Computed values

formula & system & functional & remark & +4/+2 transition level above the VBM of bixbyite In$_{2}$O$_{3}$ [eV] \\
\hline
an O vacancy with added N near the interface of amorphous Al2O3 on bixbyite In2O3(001) & 7.3 Å into the bixbyite In2O3 from interface 1 & r²SCAN & one site in one model; the defect moves or rebonds away from this site; an unsure charge correction; the same calculation in HSE06 missed its lab check & 0.55 \\